DFT (LDA) predicts that the (100) surface of MgYSn2 (I4/mmm) (6.8 Å film) has a work function Φ of 3.4 eV.
DFT (r2SCAN) predicts that the (1 0 0) Mo7W5 surface (C2/m) (20.0 Å film) has a work function Φ of 4.7 eV.
DFT-PBEsol gives the (1 0 0) Sn2Rh2Sr surface (I4/mmm) (6.6 Å film) a work function Φ of 3.8 eV.
DFT (r2SCAN) gives the (0 0 1) AlMo surface (Fd-3m) (6.2 Å film) a work function Φ of 4.0 eV.
DFT-PBEsol gives the (0 0 1) NbNiO4 surface (C2/m) (12.2 Å film) (remark: doubtful) a work function Φ of 6.1 eV.
r2SCAN+SOC gives the (1 1 0) Pd4Te surface (P-421c) (11.4 Å film) a work function Φ of 4.6 eV.
DFT (r2SCAN) gives the (11-20) surface of HfZr2N (R-3m) (4.8 Å film) a work function Φ of 3.3 eV.
r2SCAN+SOC predicts that the (1 1 0) Hf3SiN surface (Cmcm) (12.9 Å film) has a work function Φ of 3.7 eV.
r2SCAN+rVV10 gives the (1 0 0) Ti5Si surface (Cmmm) (9.8 Å film) a work function Φ of 4.0 eV.
DFT (r2SCAN) gives the (11-20) CuPt2Co surface (R-3m) (13.4 Å film) a work function Φ of 4.8 eV.
vdW-DF3-opt1 predicts that the (1 1 0) GaNiV surface (I4mm) (11.3 Å film) has a work function Φ of 4.6 eV.
rev-vdW-DF2 gives the (010) surface of La2GaAl5 (Amm2) (16.5 Å film) a work function Φ of 3.6 eV.
hybrid DFT (HSE06) gives the (0 1 0) Zr6C2O surface (Pnnm) (11.3 Å film) a work function Φ of 2.8 eV.
DFT (r2SCAN) predicts that the (1 1 0) PdRuTi4 surface (P4/mmm) (8.6 Å film) has a work function Φ of 4.2 eV.
DFT-PBEsol gives the (100) surface of Ti2PtNi2 (P4/mbm) (10.1 Å film) a work function Φ of 4.0 eV.
DFT (r2SCAN) predicts that the (0 0 1) Fe3N2 surface (Pnma) (11.0 Å film) has a work function Φ of 4.5 eV.
HSE12 gives a (10-10)-oriented film of MoVSi (about 12 Å thick (on the ordered crystal's own axes), with Zr for the outermost V) a work function Φ of 4.5 eV.
DFT (r2SCAN) predicts that the (110) surface of WPt2Cu (P4/mmm) (5.9 Å film) has a work function Φ of 5.0 eV.
DFT (r2SCAN) gives a (101)-oriented film of Sc2Sb (about 7 Å thick, with Lu for the outermost Sc) a work function Φ of 3.3 eV.
hybrid DFT (HSE06) predicts that the (1 0 0) MoTaO4 surface (Cmmm) (3.5 Å film) (remark: doubtful) has a work function Φ of 5.9 eV.
hybrid DFT (HSE06) predicts that the (0 1 0) Zr3S surface (Cmcm) (15.0 Å film) has a work function Φ of 3.8 eV.
SCAN+rVV10 predicts that neutral V(I) in a sheet of cadmium iodide (CdI2) (36-atom cell) (remark: doubtful) has a work function Φ of 3.8 eV.
DFT-PBEsol gives a (001)-oriented film of Al2MnGe (about 8 Å thick (on the ordered crystal's own axes)) a work function Φ of 3.8 eV.
hybrid DFT (HSE06) gives the (0 1 0) ZrHfGe2 surface (Pmc21) (10.7 Å film) a work function Φ of 3.8 eV.
r2SCAN+rVV10 predicts that the (0 0 1) facet of nickel monosilicide (NiSi) (Pmmn) (9.4 Å film) has a work function Φ of 4.7 eV. In experiments on NiSi (Pnma), the work function is 4.7 eV.
DFT (LDA) predicts that a 2D slab of niobium ditelluride (NbTe2) (P63/mmc) (1 layer) has a work function Φ of 4.8 eV.
DFT (r2SCAN) gives the (0 0 1) AuRh2Mg8 surface (C2/m) (12.4 Å film) a work function Φ of 3.1 eV.
SOGGA predicts that the (1 1 0) FeLa3C3 surface (Cmcm) (13.4 Å film) has a work function Φ of 2.5 eV.
PBEsol+SOC gives the (1 1 0) PtCo4 surface (I4/m) (4.0 Å film) a work function Φ of 4.3 eV.
DFT (r2SCAN) predicts that the (100) surface of CuAl11 (C2/m) (14.5 Å film) has a work function Φ of 4.1 eV.
DFT (r2SCAN) predicts that a (110) film of VNi (about 9 Å thick ({100} on the underlying cubic axes)) has a work function Φ of 4.4 eV.
HISS gives the (10-11) surface of Hg (P63/mmc) (10.0 Å film) a work function Φ of 4.2 eV. Measurements on Hg (solid, R-3m) find a work function of 4.49 eV.